| Formula | Theory | Transverse optical phonon frequency at the Γ point [cm^-1] | experimental value |
|---|---|---|---|
| B1 BaO | r²SCAN+D3 | 110 | zone-centre TO phonon 146 cm⁻¹ |
| zinc-blende CdTe | B3LYP | 126 | zone-centre TO phonon 140 cm⁻¹ (cubic) |